Ca3Ag4ZnAs4S12 (R3); DFT-HSE06; calculated least direct gap: 3.15 eV
BaLa23V7BO48 (Pm, #6); DFT-HSE06; volume: 15.9 Å³ per atom
Na2SiO3 (Cmc21, #36); DFT-HSE06; calculated band gap: 5.74 eV
Pd5Pt3SiAs15 (R3); DFT-r2SCAN; volume: 18.1 Å³ per atom